Calculated properties

Q: What does r²SCAN+U shifted to the HSE06 gap give for C2CoNa2O6 (P-1)?
A: The RI (λ = 589 nm, ⊥ ab plane) is 1.53, the refractive index at 589 nm for light polarized along b is 1.72 and the refractive index at 589 nm for light polarized at 30° to a is 1.73.

Q: What does r²SCAN+U shifted to the HSE06 gap give for C2CoO6Sr (P-1)?
A: The RI (λ = 589 nm, ⊥ ab plane) is 1.58, the n(589 nm) at 6° from the b axis is 1.77 and the refractive index at 589 nm for light polarized at 23° to a is 1.77.

Q: What does r²SCAN+rVV10 shifted to the HSE06 gap give for C22H40N14S4 (P-1)?
A: The refractive index at 589 nm for light polarized at 24° to a is 1.71, the n(589 nm) at 29° from the b axis is 1.80 and the n (λ = 589 nm, E nearly ⊥ ab) is 1.85.

Q: What does r²SCAN+U shifted to the HSE06 gap give for BaBi3Fe3O12Ti (R3)?
A: The n⊥c (λ = 589 nm) is 2.51 and the refractive index along the c axis at 589 nm is 2.41.

Q: What does r²SCAN+rVV10 shifted to the HSE06 gap give for TlHfSe2F (P21/m)?
A: The n(589 nm) for E ⊥ bc is 2.54, the refractive index along the c axis at 589 nm is 3.05 and the refractive index at 589 nm for light polarized along b is 3.54.

Task: estimate the r²SCAN shifted to the HSE06 gap result for hollandite TiO2 (I4/m).
Answer: n⊥c (λ = 589 nm) 2.17 and refractive index along the c axis at 589 nm 2.39
Experimentally, TiO2 (phase not stated) has a refractive index of 2.55 (single crystal, at 633 nm, in the basal plane). Experimentally, TiO2 (rutile, P42/mnm) has a refractive index of 2.903 (single crystal, at 589 nm, along c).

Task: estimate the r²SCAN+rVV10 shifted to the HSE06 gap result for K2OSe2Ti (C2/m).
Answer: refractive index at 589 nm for light polarized along b 1.85, refractive index at 589 nm for light polarized at 59° to a 2.14 and refractive index at 18° from [001] at a wavelength of 589 nm 2.31

Q: What does r²SCAN shifted to the HSE06 gap give for K2Th(AsO4)2 (P21/c)?
A: The refractive index at 589 nm for light polarized along a is 1.74, the refractive index at 589 nm for light polarized along b is 1.76 and the RI (λ = 589 nm, ⊥ ab plane) is 1.76.

Q: What does r²SCAN+rVV10 shifted to the HSE06 gap give for C8H10O5 (P21)?
A: The refractive index at 589 nm for light polarized along b is 1.60, the refractive index at 589 nm for light polarized at 38° to a is 1.69 and the refractive index at 15° from [001] at a wavelength of 589 nm is 1.76.

Task: estimate the r²SCAN+rVV10 shifted to the HSE06 gap result for SnO (tin monoxide) (Pca21).
Answer: refractive index at 589 nm for light polarized along a 2.69, refractive index at 589 nm for light polarized along b 2.62 and refractive index along the c axis at 589 nm 2.71
In experiments on SnO (P4/nmm), the refractive index is 2.78 (at 589 nm).

Q: What does r²SCAN shifted to the HSE06 gap give for Cu2K2O12S3 (P212121)?
A: The refractive index at 589 nm for light polarized along a is 1.63, the refractive index at 589 nm for light polarized along b is 1.65 and the refractive index along the c axis at 589 nm is 1.59.

Q: What does r²SCAN shifted to the HSE06 gap give for Al2S3 (Cc)?
A: The refractive index at 589 nm for light polarized at 17° to a is 2.20, the refractive index at 589 nm for light polarized along b is 2.21 and the refractive index at 49° from [001] at a wavelength of 589 nm is 2.23.